Computed values

Ni3Sn-type Ti<sub>3</sub>In, silicon incorporated on the indium sublattice, 1 in 6 by DFT-LDA → DOS within ~0.4 eV of E<sub>F</sub> 1.232 states/eV per atom
C15 TaV2 (space group Fd-3m) by optB88-vdW → DOS within ~0.4 eV of E<sub>F</sub> 1.328 states/eV per atom
Y<sub>2</sub>RhAl<sub>8</sub> (space group P4/mmm, tetragonal), zinc incorporated on the aluminum sublattice (site 3 of 3), 12.5% Zn by HSE → DOS within ~0.4 eV of E<sub>F</sub> 0.244 states/eV per atom
SrPd<sub>4</sub>Si<sub>2</sub> (space group P4<sub>2</sub>/mnm, tetragonal), neutral strontium vacancy defect, 28-atom cell by HSE → DOS within ~0.4 eV of E<sub>F</sub> 0.342 states/eV per atom
monoclinic Sc4IrBi2 (space group #15), platinum on the iridium site, 1 in every 4 substituted by r²SCAN → DOS within ~0.4 eV of E<sub>F</sub> 0.610 states/eV per atom
CuZnBi, tin incorporated on the bismuth sublattice in a sheet, 1 in 8 by r²SCAN (remark: doubtful) → DOS within ~0.4 eV of E<sub>F</sub> 0.253 states/eV per atom
SnSi<sub>6</sub>CGe<sub>6</sub> (space group Cm, monoclinic) by DFT-LDA → DOS within ~0.4 eV of E<sub>F</sub> 0.080 states/eV per atom
SrPt3Al2 (space group P6/mmm), Si substituting for Al, 16.7% Si by LAK → DOS within ~0.4 eV of E<sub>F</sub> 0.277 states/eV per atom